Simulation summary

[DFT-r2SCAN] amorphous multicomponent oxide with In, Ga and Zn cations in a mole ratio of 5:1:3, In atom (bonded to 6 O; 2.60 Å from the defect) at interstitial H (charge +1; as a hydroxyl; nearest metals Zn at 2.4 Å, Zn at 2.5 Å, Zn at 2.5 Å, In at 2.6 Å and In at 2.7 Å) (remark: not checked against measurements; a learned potential made the glass; the structure isn't a minimum in HSE06; includes a lasting rearrangement of the glass; without the cell's charged background, about 0.2 eV higher per unit of positive charge; with the core hole its sign may differ): initial-state In 1s core-level shift (CLS) from the mean In binding energy in the defect-free film = 0.09 eV, initial-state contribution to the In 1s binding energy shift, referenced to the same atom with no defect present = 0.13 eV
[DFT-HSE06] O vacancy whose neighbors include 2 N in place of 2 O, near the interface of a-HfO2 on a-In2O3, 5.4 Å into the amorphous HfO2 from interface 1 (remark: one site in one model; one charge is only metastable; involves a charge at which two N have bonded as N2 or its anion; the defect moves or rebonds away from this site; includes a wider rearrangement of the stack; an unsure charge correction; this method missed its lab check): (+6/+5) charge transition level above the a-In2O3 VBM = 2.43 eV, (+6/+4) charge transition level above the a-In2O3 VBM = 2.20 eV
[r2SCAN+rVV10//rev-vdW-DF2] the reaction Rh(Me-amd)(CO)2* → Rh(Me-amd)(CO)* + CO* on Rh(111) precovered with 1.9 Me-amd per nm², 1.57 nm² cell, Me-amd: N,N'-dimethylacetamidinate (remark: the same calculation in rev-vdW-DF2 missed its lab check on clean surfaces' barriers; the slab's lower magnetic state isn't used; it binds differently on the clean surface): E_TS(covered) − E_TS(clean), both relative to the gas phase = 0.47 eV
[rev-vdW-DF2] SiH2I2* → SiHI2* + H* over Si-terminated tetragonal MoSi2(112) in the presence of 4.0 N(CH3)2 per nm², 1.24 nm² cell (remark: this method missed its lab check on clean surfaces' barriers; it binds differently on the clean surface): E_TS(covered) − E_TS(clean), both relative to the gas phase = 0.93 eV
[HSE06 on r2SCAN geometries] amorphous Ga2O3, O atom (bonded to 3 Ga; 2.28 Å from the defect) at interstitial H (charge -1; as a hydroxyl; nearest metals Ga at 2.3 Å, Ga at 2.3 Å, Ga at 2.4 Å, Ga at 2.5 Å and Ga at 2.9 Å) (remark: such values missed their lab check; a learned potential made the glass; metals trap two of the electrons; includes a lasting rearrangement of the glass): ¹⁷O quadrupolar coupling constant C_Q = 6.53 MHz
[CCSD(T)//ωB97X-D3(BJ)] gas-phase ion-pair formation e⁻ + Ta(NEt)Br3 → Ta(NEt)Br2⁺ + Br⁻ + e⁻ (remark: not checked against measurements): thermochemical threshold at 0 K = 8.58 eV
[DFT-r2SCAN] amorphous multicomponent oxide with In, Ga and Zn cations in a mole ratio of 1:2:1, O atom (bonded to 2 In, 1 Ga and 1 Zn; to 2 In and 1 Zn without the defect; 3.88 Å from the defect) at an O vacancy holding two H (charge +2; as one H on metal and a hydroxyl; the missing O was bonded to 1 In, 1 Ga and 1 Zn; nearest metals Zn at 1.9 Å, Ga at 2.1 Å, In at 2.9 Å, Ga at 3.3 Å and Ga at 3.3 Å) (remark: such values missed their lab check; a learned potential made the glass): ¹⁷O quadrupolar coupling constant C_Q = -2.07 MHz, asymmetry parameter η of the electric field gradient tensor = 0.86
[DD-r2SCAN] diamond cubic Si (Fd-3m), Ga on Si's site next to interstitial Fe, net spin 4 μB at charge +1 and 3 μB at charge 0 (remark: the carrier changes its orbital on the way; from an extrapolated curve; such barriers missed their lab check, and real ones can be far lower): classical thermal barrier for electron capture from the 1D configuration-coordinate model, starting charge state +1 = 2.04 eV, classical barrier to hole trapping by the defect in charge state 0, from configuration-coordinate curves = 0.05 eV
[r2SCAN+rVV10//rev-vdW-DF2] reaction SiH3CH3* → SiH2CH3* + H* on Si-terminated CoSi2(111) precovered with 2.7 Me-amd per nm², 1.49 nm² cell, Me-amd: N,N'-dimethylacetamidinate (remark: the same calculation in rev-vdW-DF2 missed its lab check on clean surfaces' barriers; the layer has a lower arrangement that the search missed; counts from the reactant's rearranged layer; the top may be too high, as its layer is in a higher form than the reactant's; the clean surface's cell may differ in width; it binds differently on the clean surface): E_TS(covered) − E_TS(clean), both relative to the gas phase = 0.18 eV
[DFT-HSE06] baddeleyite-type hafnia, pair made of Sn incorporated on the Hf sublattice and Y incorporated on the Hf sublattice, charge 0, spin 1/2, about C1 symmetry, nucleus: Y with 7 O at 2.15 to 2.39 Å, part of the defect, 4.5 Å from the atom with the most spin (remark: the isotropic part lacks core polarization): ⁸⁹Y HFC principal value (smallest in magnitude) = -8.22 MHz, intermediate-magnitude principal value of the ⁸⁹Y hyperfine tensor = -8.28 MHz, largest-magnitude principal value of the ⁸⁹Y hyperfine tensor = -16.0 MHz
[DD-r2SCAN + one-dimensional multiphonon theory with HSE06 coupling] beta-silicon nitride (P6_3/m, hexagonal), Tc incorporated on the Si sublattice, net spin 0 μB at charge -1 and 1 μB at charge -2 (remark: a lower electronic state was found; the carrier changes its orbital on the way; from an extrapolated curve; such values missed their lab check badly, and real capture can be far faster): direct NMP electron capture cross section, 300 K, charge state -1 = 1.6e-19 cm²
[vdW-DF2] C2H4 on the clean TiN(111) surface, Ti-terminated, coverage 1.08 per nm², intact (remark: at best metastable, as a reacted form is lower in r2SCAN+rVV10): min. d(C–Ti), adsorbate C to surface Ti = 2.29 Å
[TASK] oxygen vacancy (V_O) in the vicinity of the Al2SiO5/GaN(0001) interface, 4.8 Å into the amorphous Al2SiO5 from interface 2, the N face, (000-1), of GaN against Al2SiO5, at a site bonded to 3 Al (remark: one site in one model; one charge is only metastable; includes a wider rearrangement of the stack; not converged with the cell's size; a lower structure may be missing; the same calculation in HSE06 missed its lab check): E(+2/+1) − E_V, with E_V of GaN = 5.09 eV, E(+2/0) − E_V, with E_V of GaN = 3.88 eV
[DFT-HSE06] interstitial C near the interface between nitrided SiO2 and the (11-20) face of 4H-SiC, 0.9 Å into the amorphous SiO2 from interface 2, bonded to 1 N at charge +2, bonded to 1 H + 1 O + 2 Si at charge -2 (remark: one site in one model; one charge is only metastable; includes a wider rearrangement of the stack; the defect moves or rebonds away from this site; this method missed its lab check; includes rebonding): Franck–Condon level for -2 → -1 above the valence band top of 4H-SiC = 1.59 eV, Franck-Condon shift in the final state of the -2 → -1 charge transition = 2.04 eV, configuration-coordinate difference ΔQ between the -1 and -2 charge states = 6.3 amu^½ Å
[r2SCAN ΔSCF on r2SCAN+rVV10 geometries] hydroxylated bixbyite In2O3(111), with 3.4 bridging OH per nm², O atom (in C2H6GaO; bonded to H and Ga; accepting an H bond from O) of the adsorbed product of the step O-GaEt2* + H2O → O-GaEt(OH)* + C2H6 (earlier: GaEt3 binds at O-H and loses Et as C2H6), coverage 0.56 per nm² (remark: its lab check passed, but had no case like this; the product may have lower forms): E_B(O 1s) (adsorbate-free surface E_vac = 0, calibrated to one experimental line) = 536.03 eV, O 1s binding energy shift relative to the substrate peak = 2.16 eV, initial-state component of the O 1s binding energy shift with respect to the substrate line = 0.38 eV, ΔBE_final(O 1s) vs. substrate peak = 1.78 eV
[PBE0-D3(BJ)/SMD//B3LYP-D4] the aqueous oxidation of the Ge-Ge bond of Ge(OGeH3)(GeH3)2-GeH3 (a cluster model of germanium under its native oxide) by peracetic acid, 3 further explicit waters, etchant at 1 mol/L, multistep oxidation (remark: this method missed its lab check; the change with temperature is unreliable; ωB97M-V's barriers for Ge and SiGe are far above those from measured etch rates): log10 of the pseudo-first-order Eyring rate constant per bond in s⁻¹ at 80 °C and 1 mol/L etchant = -2.5